formula, symmetry, system, method, remark, result
pristine Ir(111), -, "intact adsorbed Zr(NEtMe)4, coverage 0.63 per nm²", r2SCAN on r2SCAN+rVV10 geometries, -, surface work function in the presence of the adsorbate 4.07 eV
AlN, -, "complex formed by a nitrogen-site vacancy and a magnesium substitutional on aluminum (V_N–Mg_Al), charge -1, spin 1/2, about Cs symmetry, nucleus: N with 4 Al at 1.87 to 1.91 Å, 4.87 Å from the atom with the most spin, mean of 2 alike", HSE06, -, smallest-magnitude principal value of the ¹⁴N hyperfine tensor 19.6 MHz; ¹⁴N principal hyperfine coupling constant (middle by magnitude) 19.8 MHz; A(¹⁴N) principal value (largest in magnitude) 25.3 MHz; core-polarization correction to the ¹⁴N Fermi-contact hyperfine coupling -1.41 MHz
m-HfO2, -, "complex formed by a sulfur substitutional on oxygen and a magnesium substitutional on hafnium (S_O–Mg_Hf), charge 0, on the O site with 3 Hf at 2.04 to 2.14 Å, atom: S with 1 O at 1.70 Å, 3 Hf at 2.50 to 2.65 Å and 1 Mg at 2.66 Å, part of the defect", HSE06 ΔSCF on r2SCAN geometries, "such values missed their lab check, which had only other elements", S 2p BE shift referenced to the sulfur-on-oxygen defect with charge 0 2.60 eV
amorphous oxide of In and Ga in the atomic ratio 3:1, -, "O atom (bonded to 4 In; 2.27 Å from the defect) at an O vacancy (charge +2; the missing O was bonded to 3 In and 1 Ga; nearest metals In at 1.9 Å, In at 2.2 Å, Ga at 2.4 Å, In at 2.6 Å and In at 3.3 Å)", r2SCAN, "not checked against measurements; a learned potential made the glass; without the cell's charged background, about 0.2 eV higher per unit of positive charge; with the core hole its sign may differ", "initial-state ΔBE(O 1s) vs. the O mean in the defect-free film 0.31 eV; O 1s binding energy shift without final-state effects, relative to the same atom in the absence of the defect 0.61 eV"
β-Si3N4(0001) covered with NH2 (6.0 nm⁻²) and NH (6.0 nm⁻²), -, "band of the free N-H stretch of hydrogen-bonded NH2 bonded to Hf and Si (one mode per cell) at the reacting site before the step N-HfCl(NH2)2* + NH3 → N-Hf(NH2)3* + HCl (earlier: HfCl4 binds at N-H and loses Cl as HCl, then NH3 replaces the grafted group's Cl with NH2, releasing HCl (twice)), 1.5 nm² cell", r2SCAN+rVV10, not checked against measurements, out-of-plane IR intensity per cell 6.8 km/mol
Co, P63/mmc, "free-standing 0.79 nm thick (0001) film, 4 atomic layers, with 9.6 Cl atoms/nm² adsorbed in an ordered layer on the top face, 300 K, current along [11-20]", RPBE on rescaled PBEsol geometries, not checked against measurements; a lower magnetic state may have been missed; the adsorbed atoms are so close that they probably repel and overlap, "G_ball/W 9.11 G₀/nm; Sharvin conductance per unit cross section GSh/A 0.869 ×10¹⁵ S/m²; (G_bal/A)/(G_bal/A)_bulk 0.816; conductivity relative to bulk at the same constant relaxation time 0.733; G↑/(G↑ + G↓) in the ballistic limit (↑ = majority spin) 50 %; G_bal/G_bal,clean along the same crystal direction 0.779"
amorphous In-Zn oxide (In:Zn = 1:2), -, "O atom (bonded to 1 In and 3 Zn; 3.64 Å from the defect) at an O vacancy (charge 0; the missing O was bonded to 4 Zn; nearest metals Zn at 1.4 Å, Zn at 1.6 Å, Zn at 1.7 Å, Zn at 2.3 Å and Zn at 3.1 Å)", r2SCAN, not checked against measurements; a learned potential made the glass; with the core hole its sign may differ, "initial-state ΔBE(O 1s) vs. the O mean in the defect-free film -0.05 eV; O 1s binding energy shift without final-state effects, relative to the same atom in the absence of the defect 0.06 eV"
the reaction NH3* → NH2* + H* on Mo(110) precovered with 12.5 CO per nm², -, 1.12 nm² cell, harmonic transition-state theory on optB88-vdW//rev-vdW-DF2, the same calculation in rev-vdW-DF2 missed its lab check on clean surfaces' barriers, "300 °C reverse rate constant per site at unit coverages, log10(k/s⁻¹) 3.6"
gaseous Y(OAc)3, -, name: tris(acetato)yttrium, binary-encounter-Bethe (BEB) theory on Hartree-Fock orbitals with an ωB97M-V threshold, not checked against measurements, total electron-impact ionization cross section Q_ion(100 eV) 23.7 Å²; total electron-impact ionization cross section Q_ion(200 eV) 20.1 Å²; total electron-impact ionization cross section Q_ion(500 eV) 12.5 Å²; total electron-impact ionization cross section Q_ion(1000 eV) 7.71 Å²
"In-Ga-Zn oxide (amorphous, 3:2:1 metal atomic ratio)", -, "In atom (bonded to 6 O; 3.54 Å from the defect) at an O vacancy holding one H (charge +1; as H on metal; the missing O was bonded to 2 In and 2 Ga; nearest metals Ga at 1.8 Å, Ga at 2.1 Å, In at 2.5 Å, In at 2.6 Å and In at 3.6 Å)", HSE06 on r2SCAN geometries, "such values missed their lab check, which had only other elements; a learned potential made the glass", C_Q (e²qQ/h) of ¹¹⁵In 167 MHz
transition state of the gas-phase oxidative addition Ru(cod)(CO)2 + CH4 → RuH(CH3)(cod)(CO)2, -, "singlet path; cod: 1,5-cyclooctadiene", ωB97X-D3(BJ), -, modulus of the imaginary frequency ω‡ 1005 cm⁻¹; Hirshfeld partial charge summed over the first reactant's atoms 0.09 e
ferroelectric orthorhombic (Pca2_1) Hf0.5Zr0.5O2(001) sandwiched between VN(110) electrodes under short-circuit conditions, -, "8 cation planes thick, ordered alloy, rock-salt VN strained to fit the film, single domain, polarization counted from cubic fluorite", LDA on r2SCAN+rVV10 geometries, the same calculation in r2SCAN+rVV10 missed its lab check; the electrode is strained by up to 6.4%; an electrode reconstructed; an interface reacted; includes any change in the interface's bonding, Φn(P away from electrode) − Φn(P toward electrode) 0.11 eV